Q: What does DFT (r2SCAN) give for the point defect V_Cu^× in CuScSrTe3 (Cmcm) (supercell size: 36 atoms)?
A: The mean radial displacement of the defect's first coordination shell (positive outward) is 0.017 Å and the maximum atomic displacement in the host lattice is 0.076 Å.